Computed values

| Crystal | Case | Functional | Remark | Result |
|---|---|---|---|---|
| O vacancy with 2 added F atoms near the amorphous HfO₂/amorphous InGaZnO₄ interface | at a depth of 0.0 Å in amorphous HfO₂ from interface 1 | hybrid DFT (HSE06) | one site in one model; a metastable level; includes a wider rearrangement of the stack; this method missed its lab check | E_t − E_v (+2/+1), a-InGaZnO₄ 2.06 eV; E_t − E_v (+1/0), a-InGaZnO₄ 1.45 eV |
| added Co atom in a-SiN:H (H content 20 at.%) | net charge 0, mean of the cells | PBEsol on r2SCAN geometries | not checked against measurements; the glass is a bond-switching model; an electronic state is unsure | migration barrier over 10 Å from the lowest-energy site 2.27 eV |